ScPd2Zn in I4/mmm, no. 139 by r2SCAN → mean atoms-in-molecules (AIM) charge on Sc 1.62 e, mean atoms-in-molecules (AIM) charge on Pd -0.86 e, mean atoms-in-molecules (AIM) charge on Zn 0.10 e
WHCl6 in P-1, no. 2 by r2SCAN+U+rVV10 → mean atoms-in-molecules (AIM) charge on W 2.36 e, mean atoms-in-molecules (AIM) charge on H 0.43 e, mean atoms-in-molecules (AIM) charge on Cl -0.46 e
TlHSO4 in P2_1/m, no. 11 by r2SCAN → mean atoms-in-molecules (AIM) charge on Tl 0.89 e, mean atoms-in-molecules (AIM) charge on H 0.66 e, mean atoms-in-molecules (AIM) charge on S 4.05 e, mean atoms-in-molecules (AIM) charge on O -1.40 e
Ca6In2NSe in Fm-3m, no. 225 by r2SCAN+rVV10 → mean atoms-in-molecules (AIM) charge on Ca 1.34 e, mean atoms-in-molecules (AIM) charge on In -2.16 e, mean atoms-in-molecules (AIM) charge on N -2.09 e, mean atoms-in-molecules (AIM) charge on Se -1.63 e